formula, symmetry, system, method, remark, electron work function [eV]
(11-20) Zr2TaC2N surface, "P3m1, #156", 8.1 Å thick film, r²SCAN, -, 3.03
(001) Hf4TaN4 surface, "I4/m, #87", 9.1 Å thick film, WC, -, 2.57
Ru4Ir4Co, -, "(100) film, thickness: approx. 8 Å, indexing: ordered cell", PBEsol, -, 4.73
InSb2Te4, "R-3m, #166", "sheet, N = 2 layers", HSE06+D3(BJ), -, 4.59
(11-20) YGaGe surface, "P3m1, #156", 4.1 Å thick film, r²SCAN, -, 4.29
Ir2CoGe4, -, "(110) film, thickness: approx. 10 Å, indexing: ordered cell", HSEsol, -, 4.81
MoIr5, C2/m, "(100) surface, 12.2 Å film", HSE06, -, 4.68
(100) ZrTaSi surface, "P4/nmm, #129", 5.7 Å thick film, LDA, -, 4.21
VSnS2Se2, P2/m, "sheet, 2 layers", MS0, -, 5.75
(100) Ti2PdSi2 surface, "P4/mbm, #127", 9.3 Å thick film, MS-B86bl, -, 3.59
(110) BaSrPdAg surface, "F-43m, #216", 8.1 Å thick film, HSE06, -, 2.38
NbWMo3, I4mm, "(110) surface, 8.9 Å film", HSE03+SOC, -, 4.57
(110) IrNi3 surface, "P4/mmm, #123", 7.3 Å thick film, r²SCAN+rVV10, -, 5.12
(110) TiIrCoSi surface, "F-43m, #216", 6.3 Å thick film, LDA, not the ground state, 4.70
ScAg4, I4/m, "(110) surface, 13.8 Å film", HSE06, -, 4.14
ordered LaAs0.5Sb0.5, -, "(110) film, around 9 Å thick, {100} surface in the parent cubic setting", HSE06, -, 3.86
(001) HfZr2 surface, "Cmcm, #63", 12.7 Å thick film, r²SCAN, -, 4.33
(101) La3Cr2N6 surface, "I4/mmm, #139", 7.5 Å thick film, r²SCAN, doubtful, 3.57
(010) Au3Cu2In surface, "Cmmm, #65", 6.5 Å thick film, r²SCAN, -, 4.49
(001) CoSe2 surface, "Fd-3m, #227", 7.2 Å thick film, HSE06, -, 5.49
(110) MnBiO4 surface, "I4_1/amd, #141", 10.2 Å thick film, LDA, -, 5.87
(110) WMo2Cr surface, "P4mm, #99", 6.5 Å thick film, PBEsol, -, 4.82
SrPt2ZnGe, -, "(100) film, about 9 Å thick (on the ordered crystal's own axes), with Ir for the outermost Pt", HSE06, -, 3.76
(10-10) Sc4RhAu2Ag surface, "R-3m, #166", 4.1 Å thick film, r²SCAN+SOC, -, 3.23